B4 zinc(II) oxide, lithium-vacancy pair (Li_{Zn}–V_{Zn}), charge -1, spin 1, about C1 symmetry, nucleus: O with 2 Zn at 1.97 Å and 1 Li at 1.99 Å, with the most spin
functional: DD-PBE0 on HSE06 geometries
isotropic ¹⁷O hyperfine coupling a: -25.1 MHz
axial ¹⁷O hyperfine coupling b (A∥ = a + 2b): -65.8 MHz
quadrupole coupling eQVzz/h of ¹⁷O: -14.5 MHz
net spin on the atom (in its Voronoi cell): 0.906 electrons

monoclinic hafnium dioxide, scandium-copper pair (Sc_{Hf}–Cu_{i}), charge +1, spin 1/2, about C1 symmetry, nucleus: O with 1 Cu at 1.91 Å, 2 Hf at 2.11 to 2.18 Å and 1 Sc at 2.21 Å, 1.91 Å from the atom with the most spin
functional: PBEsol on HSE06 geometries
isotropic ¹⁷O hyperfine coupling a: -35.7 MHz
axial ¹⁷O hyperfine coupling b (A∥ = a + 2b): -18.2 MHz
quadrupole coupling eQVzz/h of ¹⁷O: -3.81 MHz
net spin on the atom (in its Voronoi cell): 0.111 electrons

monoclinic zirconium oxide, chlorine-germanium pair (Cl_{O}–Ge_{Zr}), charge 0, spin 1/2, on the O site with 3 Zr at a mean 2.09 Å, about C1 symmetry, nucleus: O with 1 Ge at 1.86 Å and 3 Zr at 2.15 to 2.29 Å, 1.86 Å from the atom with the most spin
functional: r2SCAN on HSE06 geometries
remark: this charge is never the stable one; in a test radical the isotropic part was over 25% off the all-electron value
isotropic ¹⁷O hyperfine coupling a: -46.2 MHz
axial ¹⁷O hyperfine coupling b (A∥ = a + 2b): -8.72 MHz

α-aluminium oxide [R-3c], calcium-germanium pair (Ca_{Al}–Ge_{Al}), charge +2, spin 1, about C1 symmetry, nucleus: O with 4 Al at 1.88 to 2.15 Å and 1 O at 2.13 Å, 7.14 Å from the atom with the most spin
functional: DFT-HSE06
isotropic ¹⁷O hyperfine coupling a: -29.1 MHz
axial ¹⁷O hyperfine coupling b (A∥ = a + 2b): -39.7 MHz
quadrupole coupling eQVzz/h of ¹⁷O: -8.30 MHz
field-gradient asymmetry η: 0.39
net spin on the atom (in its Voronoi cell): 0.482 electrons
net s spin on the atom (in its PAW sphere): 0.011 electrons

anatase (titania), nitrogen-nitrogen pair (N_{O}–N_{O}), charge +1, spin 1/2, about Cs symmetry, nucleus: O with 3 Ti at 1.84 to 1.95 Å, 2.63 Å from the atom with the most spin
functional: DD-PBE0 on HSE06 geometries
remark: this charge is never the stable one
isotropic ¹⁷O hyperfine coupling a: -0.31 MHz
axial ¹⁷O hyperfine coupling b (A∥ = a + 2b): -1.34 MHz
quadrupole coupling eQVzz/h of ¹⁷O: -0.96 MHz
net spin on the atom (in its Voronoi cell): 0.008 electrons

α-quartz silicon dioxide [P3221], tin-sodium pair (Sn_{Si}–Na_{i}), charge 0, spin 1/2, about C1 symmetry, nucleus: O with 1 Si at 1.59 Å and 1 Sn at 1.99 Å, 1.99 Å from the atom with the most spin
functional: DD-PBE0 on HSE06 geometries
isotropic ¹⁷O hyperfine coupling a: -106 MHz
axial ¹⁷O hyperfine coupling b (A∥ = a + 2b): -27.3 MHz
quadrupole coupling eQVzz/h of ¹⁷O: 4.12 MHz
net spin on the atom (in its Voronoi cell): 0.161 electrons

beta-gallia, lithium-titanium pair (Li_{Ga}–Ti_{Ga}), charge +2, spin 3/2, on the Ga site with 4 O at a mean 1.84 Å and the Ga site with 6 O at a mean 2.00 Å, about Cs symmetry, nucleus: O with 1 Li at 1.93 Å and 2 Ga at 2.03 Å, with the most spin
functional: PBEsol on HSE06 geometries
remark: the ground state is unsure
isotropic ¹⁷O hyperfine coupling a: -8.69 MHz
axial ¹⁷O hyperfine coupling b (A∥ = a + 2b): -34.4 MHz
quadrupole coupling eQVzz/h of ¹⁷O: -10.2 MHz
net spin on the atom (in its Voronoi cell): 0.747 electrons

ordered Hf0.5Zr0.5O2 [Pc], lanthanum-hydrogen pair (La_{Zr}–H_{i}), polar orthorhombic phase, Hf and Zr in alternate (001) planes, charge -1, spin 1/2, about C1 symmetry, nucleus: O with 2 Zr at 2.02 to 2.24 Å, 1 Hf at 2.09 Å and 1 H at 2.12 Å, 2.24 Å from the atom with the most spin
functional: PBEsol on HSE06 geometries
remark: this charge is never the stable one
isotropic ¹⁷O hyperfine coupling a: -6.04 MHz
axial ¹⁷O hyperfine coupling b (A∥ = a + 2b): -2.05 MHz
quadrupole coupling eQVzz/h of ¹⁷O: 1.58 MHz
net spin on the atom (in its Voronoi cell): 0.044 electrons

cubic yttrium(III) oxide [Ia-3], fluorine-germanium pair (F_{O}–Ge_{Y}), charge -1, spin 1/2, on the Y site with 6 O at a mean 2.28 Å, about C1 symmetry, nucleus: O with 1 Ge at 1.92 Å and 3 Y at 2.26 to 2.42 Å, 1.92 Å from the atom with the most spin
functional: r2SCAN on HSE06 geometries
remark: in a test radical the isotropic part was over 25% off the all-electron value
isotropic ¹⁷O hyperfine coupling a: -10.9 MHz
axial ¹⁷O hyperfine coupling b (A∥ = a + 2b): -7.00 MHz

alpha-quartz germanium oxide [P3121], hafnium on the germanium site (Hf_{Ge}), charge +1, spin 1/2, about C1 symmetry, nucleus: O with 2 Ge at 1.71 to 1.75 Å, 2.83 Å from the atom with the most spin
functional: r2SCAN on HSE06 geometries
remark: in a test radical the isotropic part was over 25% off the all-electron value
isotropic ¹⁷O hyperfine coupling a: -1.28 MHz
axial ¹⁷O hyperfine coupling b (A∥ = a + 2b): -7.06 MHz

hexagonal lanthanum(III) oxide, manganese on the lanthanum site (Mn_{La}), charge +2, spin 1, about C3v symmetry, nucleus: O with 6 La at 2.46 to 2.86 Å, 5.83 Å from the atom with the most spin, mean of 3 alike
functional: DFT-HSE06
isotropic ¹⁷O hyperfine coupling a: -0.42 MHz
axial ¹⁷O hyperfine coupling b (A∥ = a + 2b): -0.19 MHz
quadrupole coupling eQVzz/h of ¹⁷O: 0.76 MHz
field-gradient asymmetry η: 0.65
net spin on the atom (in its Voronoi cell): 0.002 electrons
net p spin on the atom (in its PAW sphere): 0.001 electrons

MgO [Fm-3m], B on Mg's site next to F on O's site, charge -1, spin 1/2, about Cs symmetry, nucleus: O with 5 Mg at 1.95 to 2.05 Å, 2.82 Å from the atom with the most spin
functional: DFT-HSE06
isotropic ¹⁷O hyperfine coupling a: -49.0 MHz
axial ¹⁷O hyperfine coupling b (A∥ = a + 2b): -5.53 MHz
quadrupole coupling eQVzz/h of ¹⁷O: 1.89 MHz
field-gradient asymmetry η: 0.04
net spin on the atom (in its Voronoi cell): 0.050 electrons
net s spin on the atom (in its PAW sphere): 0.005 electrons

ZrSiO4 [I41/amd], Y on Zr's site next to Y on Zr's site, charge -1, spin 1/2, about Cs symmetry, nucleus: O with 1 Si at 1.68 Å and 2 Y at 2.34 to 2.47 Å, with the most spin
functional: r2SCAN on HSE06 geometries
remark: in a test radical the isotropic part was over 25% off the all-electron value
isotropic ¹⁷O hyperfine coupling a: -64.6 MHz
axial ¹⁷O hyperfine coupling b (A∥ = a + 2b): -86.3 MHz